Computed values

compound  space group  system  theory  remark  specific surface energy [J m⁻²]  measured
ordered PbS$_{0.5}$Se$_{0.5}$ (11$\bar{2}$0)  R$\bar{3}$m  8.5 Å film  MACE-MPA-0 (machine-learned potential)  -  0.2  -
rock-salt zirconium(III) nitride (001)  -  6.8 Å film  LDA  doubtful: it includes the strain energy of another functional's geometry  1.9  -
W-Mo compound WMo$_{5}$  C2/m  (100) surface plane, 11.5 Å film  r2SCAN  -  3.2  -
1T-NiTe2  P-3m1  (11-20) surface, 5.8 Å film  PBE  -  0.5  -
GaBP$_{2}$ (11$\bar{2}$0)  P3m1  7.1 Å film  PBE  -  0.4  -
Mo-Pb compound MoPb$_{2}$  P6$_{4}$22  (0001) surface plane, 7.6 Å film  PBEsol  -  0.3  -
ordered Cd$_{0.5}$Zn$_{0.5}$S$_{0.5}$Se$_{0.5}$ (11$\bar{2}$0)  R3m  10.0 Å film  PBEsol  -  0.3  -
In$_{2}$NAs (11$\bar{2}$0)  R3m  5.8 Å film  r2SCAN  doubtful: it includes the strain energy of another functional's geometry  0.5  -
dhcp cobalt metal (0001)  -  9.9 Å film  EAM (force field)  -  2.3  Co (phase not stated): mean surface energy 1.95 J/m² (at melting point)
cuprite-type disilver oxide (111)  -  10.9 Å film  PBE+D3(BJ)  doubtful: it includes the strain energy of another functional's geometry  0.7  -
Mg-Y-Ag compound MgYAg  P$\bar{6}$2m  (10$\bar{1}$0) surface plane, 19.6 Å film  PBEsol  -  1.3  -
MgCu  P4mm  (110) surface, 8.8 Å film  PBEsol  -  1.1  -
hafnium zirconium titanium nitride HfZr$_{2}$Ti$_{3}$N$_{6}$  C2/m  (100) surface plane, 4.7 Å film  PET-OMAD-S (machine-learned potential)  -  2.8  -
ruthenium nickel germanide RuNiGe$_{2}$  Pmn2$_{1}$  (100) surface plane, 6.3 Å film  PET-OMat-S (machine-learned potential)  -  1.4  -
antifluorite dipotassium monosulfide (111)  -  17.2 Å film  PBE  -  0.2  -
lanthanum yttrium antimonide LaYSb$_{2}$  R$\bar{3}$m  (11$\bar{2}$0) surface plane, 6.8 Å film  MACE-MPA-0 (machine-learned potential)  -  1.0  -
Mg-Hg compound Mg$_{2}$Hg  Pnma  (100) surface plane, 9.2 Å film  r2SCAN  doubtful: it includes the strain energy of another functional's geometry  0.7  -
ordered Sn$_{0.5}$Si$_{0.5}$O$_{2}$ (010)  Cmmm  9.7 Å film  PBEsol  -  1.4  -
Fe-Co-Ni compound FeCoNi  P2/m  (001) surface plane, 6.1 Å film  PBE  -  2.0  -
Pb$_{6}$S$_{5}$Se (10$\bar{1}$0)  P$\bar{3}$m1  3.7 Å film  PBEsol  doubtful: it includes the strain energy of another functional's geometry  0.5  -
Ti7C2N5  C2/m  (001) surface, 13.2 Å film  PBEsol  -  2.5  -
GaAl3AsSb3  R3m  (11-20) surface, 10.8 Å film  r²SCAN+rVV10  doubtful: it includes the strain energy of another functional's geometry  0.7  -
Pt2Al3  P-3m1  (0001) surface, 5.2 Å film  EAM (force field)  -  0.9  -
ordered In$_{0.5}$Al$_{0.5}$N (010)  Pna2$_{1}$  10.0 Å film  r2SCAN  -  2.0  -